## layered hexagonal (held flat) AlN with Mg on 4.17% of the cation sites and Zr on 4.17% of the cation sites, stress-free, one quasi-random Al44Mg2Zr2N48 cell
PBEsol results
remark: not checked against measurements
lattice constant a: 3.332 Å
lattice constant c: 4.181 Å

## the intermediate in the aqueous cleavage of the Si-C bond of Si(OH)3-CH3 (a cluster model of a low-k organosilicate) by two HF, 3 further explicit waters, etchant at 1 mol/L, its parts already together, associative path; at this point: adduct
B3LYP-D4/C-PCM results
Si-C distance (bond to the leaving group): 1.871 Å
Si-F distance (new bond): 1.755 Å
angle between the new bond and the bond to the leaving group: 91 degrees

## freestanding (110)-oriented cubic Fm-3m HfO2 thin film with a thickness of 8 cation layers, H2O uptake: 2 per 36 Å² per face
r2SCAN+rVV10 results
remark: not checked against measurements; the film left that phase as it relaxed, and what it became depends on the search
mean cation Bader charge in cation layer 1 (counted from the surface, mean of both faces): 2.64 e
mean cation Bader charge in cation layer 2 (counted from the surface, mean of both faces): 2.66 e
mean cation Bader charge in cation layer 3 (counted from the surface, mean of both faces): 2.66 e
mean cation Bader charge in cation layer 4 (counted from the surface, mean of both faces): 2.66 e

## zinc-blende SiGe in F-43m, vacancy of Ge next to a vacancy of Si, an ordered alloy, charge +1, spin 1/2, about Cs symmetry, nucleus: Ge with 3 Si at 2.38 to 2.40 Å, 6.11 Å from the atom with the most spin
r2SCAN on HSE06 geometries results
remark: the isotropic part lacks core polarization
isotropic ⁷³Ge hyperfine coupling a: -65.2 MHz
axial ⁷³Ge hyperfine coupling b (A∥ = a + 2b): -12.7 MHz

## rock-salt ScSb in Fm-3m, r2SCAN structure
PBEsol + Boltzmann transport with a constant mean free path results
remark: not checked against measurements; without dispersion, so weakly bound layers or chains may lie too far apart
transverse orbital magnetoresistance Δρ/ρ (averaged over three axes, with field times mean free path at 100 T nm): 1.1 %
transverse orbital magnetoresistance Δρ/ρ (averaged over three axes, with field times mean free path at 1000 T nm): 60 %
longitudinal orbital magnetoresistance Δρ/ρ (averaged over three axes, with field times mean free path at 100 T nm): 0.11 %
longitudinal orbital magnetoresistance Δρ/ρ (averaged over three axes, with field times mean free path at 1000 T nm): 2.1 %

## amorphous 1:3:6 indium-gallium-zinc oxide, Zn atom (bonded to 4 O; 3.48 Å from the defect) at an O vacancy (charge +2; the missing O was bonded to 2 Ga and 1 Zn; nearest metals Ga at 1.8 Å, Zn at 2.0 Å, Ga at 2.7 Å, Zn at 3.0 Å and Zn at 3.5 Å)
LAK on r2SCAN geometries results
remark: such values missed their lab check; a learned potential made the glass; includes a lasting rearrangement of the glass; the sign means little, as η is near 1
quadrupole coupling C_Q of ⁶⁷Zn: 21.4 MHz

## triclinic Ge4Se3S in #2, sulfur-site boron (BS), chemically ordered alloy, elemental reservoirs (Δμ_i = 0 for all species)
HSE06 results
remark: not checked against measurements
formation energy with Fermi level in mid gap: 3.43 eV
most stable charge with Fermi level in mid gap: -2 e
formation energy with Fermi level at valence band top (charge +1): 3.40 eV
formation energy with Fermi level at valence band top (charge -1): 4.20 eV
formation energy with Fermi level at valence band top (charge -2): 4.91 eV
formation energy with Fermi level at valence band top (charge -3): 5.87 eV

## 2H-moly disulfide, molybdenum-site manganese (MnMo)
DD-RSH-CAM results
remark: less sure for a partly filled d or f shell; this method missed its lab check
transition level above valence band (-1/-2): 1.14 eV
transition level below conduction band (-1/-2): 0.32 eV

## O(2×2)/Ru(0001) surface with hcp-site O at 1/4 ML coverage, O atom (bonded to S) of intact adsorbed MeSO3H, adsorbate coverage of 0.99 per nm²
r2SCAN ΔSCF on r2SCAN+rVV10 geometries results
remark: not checked against measurements; at best metastable, as a reacted form is lower
core-level O 1s binding-energy shift (relative to O bonded to S in gaseous MeSO3H, after adding the adsorbate-free surface's work function): -1.27 eV
initial-state part of the O 1s shift (relative to O bonded to S in gaseous MeSO3H, after adding the adsorbate-free surface's work function): 0.48 eV
final-state (screening) part of the O 1s shift (relative to O bonded to S in gaseous MeSO3H, after adding the adsorbate-free surface's work function): -1.75 eV

## amorphous 3:2:1 indium-gallium-zinc oxide, O atom (bonded to 3 In; to 3 In and 1 Ga without the defect; 3.63 Å from the defect) at an O vacancy (charge +2; the missing O was bonded to 2 In and 1 Ga; nearest metals In at 2.2 Å, Ga at 2.3 Å, In at 2.6 Å, In at 3.0 Å and Ga at 3.4 Å)
r2SCAN results
remark: such values missed their lab check; a learned potential made the glass; the sign means little, as η is near 1
quadrupole coupling C_Q of ¹⁷O: 4.47 MHz
field-gradient asymmetry η: 0.94

## conversion of Ta(CH3)2NCl2* + H* to Ta(CH3)NCl2* + CH4* on the N termination of ε-TaN(10-11)
harmonic transition-state theory on rev-vdW-DF2 results
remark: this method missed its lab check on barriers; a lower path, on which other bonds change too, may exist; a much lower path may exist
log10 of the forward rate constant in s⁻¹ (200 °C, per site at unit coverages): -6.1
log10 of the forward rate constant in s⁻¹ (300 °C, per site at unit coverages): -2.7
log10 of the forward rate constant in s⁻¹ (400 °C, per site at unit coverages): -0.3
log10 of the backward rate constant in s⁻¹ (300 °C, per site at unit coverages): -5.5

## gas-phase dissociation Hf(NMe2)(OH)⁺ → Hf(OH)⁺ + NMe2
ωB97M-V//ωB97X-D3(BJ) results
remark: not checked against measurements; spin-contaminated
dissociation energy at 0 K: 4.10 eV

## bare AlN(10-10), surface Al atom (bonded to 3 N, and to S of the adsorbate; level with the adsorbate-free surface's top heavy atom; Al-N 1.85 to 1.91 Å, Al-adsorbate S 2.39 Å) beside reacted EtSH (split into C2H5S (on Al) and H (on N)), coverage 1.08 per nm²
HSE06 ΔSCF on r2SCAN+rVV10 geometries results
remark: its lab check passed, but had no case like this; its calibration, in a metal, may not carry over; other products may be lower
core-level Al 2p3/2 binding energy (from the vacuum level of the adsorbate-free surface, calibrated to one measured line): 78.37 eV

## an isolated pair of neutral Mo and Te atoms, lowest electronic state found, spin-unrestricted
scalar-relativistic r2SCAN results
net number of unpaired spins (0.35 Å apart): 2
net number of unpaired spins (0.4 Å apart): 2
net number of unpaired spins (0.5 Å apart): 6
net number of unpaired spins (0.6 Å apart): 2
net number of unpaired spins (0.7 Å apart): 0.00
net number of unpaired spins (0.8 Å apart): 0.00

## gas-phase reaction IrH(PF3)4 → IrH(PF3)3 + PF3
a collision-limit estimate on r2SCAN-D4//PBE0-D3(BJ) results
remark: not checked against measurements
log10 of an upper bound on the high-pressure rate constant in s⁻¹ (200 °C): 0.9
log10 of an upper bound on the high-pressure rate constant in s⁻¹ (300 °C): 4.3
log10 of an upper bound on the high-pressure rate constant in s⁻¹ (400 °C): 6.7

## a-InGaO (In:Ga = 3:1), O atom (bonded to 4 In; 3.97 Å from the defect) at interstitial H (charge -1; as a hydroxyl; nearest metals Ga at 2.5 Å, In at 2.6 Å, In at 2.9 Å, Ga at 3.0 Å and In at 3.1 Å)
r2SCAN results
remark: such values missed their lab check; a learned potential made the glass; metals trap two of the electrons, and in HSE06 such forms are almost never as stable as charge +1
quadrupole coupling C_Q of ¹⁷O: 1.84 MHz
field-gradient asymmetry η: 0.32